Simulation summary

crystal & symmetry & functional & bulk elastic modulus [GPa] \\
\hline
HfBaSb2O8 & #12 & MACE-MPA-0 (machine-learned potential) & 41 \\
AgNa2RbSO & #31 & HSE06 & 25 \\
Ba2CrTeO6 & Fm-3m & SevenNet-l3i5 (machine-learned potential) & 110 \\
IrRuMo3Nb3 & #25 & PET-OMat-S (machine-learned potential) & 233 \\
CsLi2SeCl & I4mm & PET-OMAD-S (machine-learned potential) & 18 \\
Ca2La2AlGa3Si4 & Cm & PBEsol & 67 \\
Al2MoTi3 & #164 & PBEsol & 147 \\
InCuAgY & #216 & PET-MAD-S 1.6 (machine-learned potential) & 77 \\